First-principles data

With DFT-PBEsol, we obtain for HfTiPd2Ni2Al2 [P-4m2] (1 + 1 superlattice) an enthalpy of formation of -0.69 eV atom⁻¹.
With MS-PBEl, we obtain for Cs2MoBr6 [P-3m1] (remark: doubtful: it includes the strain energy of another functional's geometry) an enthalpy of formation of -1.18 eV atom⁻¹.
With DFT-PBEsol, we obtain for monoclinic CaMgPN3 [Cm, No. 8] (2 + 2 superlattice) an enthalpy of formation of -1.08 eV atom⁻¹.
With BEEF-vdW, we obtain for LiNbRuPb [F-43m] (remark: doubtful: it includes the strain energy of another functional's geometry) an enthalpy of formation of -0.03 eV atom⁻¹.
With DFT-PBEsol, we obtain for cubic CdCoNiIn [F-43m, No. 216] (remark: not the ground state) an enthalpy of formation of 0.08 eV atom⁻¹.
Calculations on tetragonal MgAlY6C2 [P4/mmm, No. 123] (1 + 1 superlattice) with MACE-MPA-0 (machine-learned potential) yield an enthalpy of formation of -0.35 eV atom⁻¹.
Calculations on tetragonal HfMn2As2 [I4/mmm, No. 139] with revTPSS (remark: doubtful: it includes the strain energy of another functional's geometry) yield an enthalpy of formation of -0.34 eV atom⁻¹.
With vdW-DF-cx, we obtain for hexagonal ZrPdGa [P6_3/mmc, No. 194] an enthalpy of formation of -0.77 eV atom⁻¹.
Calculations on rhombohedral InGaSe3 [R3m, No. 160] with r²SCAN+D3(BJ) yield an enthalpy of formation of -0.68 eV atom⁻¹.
Calculations on monoclinic BaSrCa4SeTe5 [Cm, No. 8] (1 + 1 superlattice) with DFT-r2SCAN yield an enthalpy of formation of -2.00 eV atom⁻¹.
With rSCAN, we obtain for monoclinic Cu4Ge2TeSSe4 [Cm, No. 8] (2 + 2 superlattice) an enthalpy of formation of -0.26 eV atom⁻¹.
Calculations on cubic LiIrNiGa [F-43m, No. 216] with vdW-DF2 (remark: doubtful: it includes the strain energy of another functional's geometry) yield an enthalpy of formation of -0.27 eV atom⁻¹.